- Co₂AsPO₈ (P1̄): vdW-DF3-opt1 alloy formation enthalpy from the C2/m parent compounds CoAsO₄ and CoPO₄ 6.959 meV/atom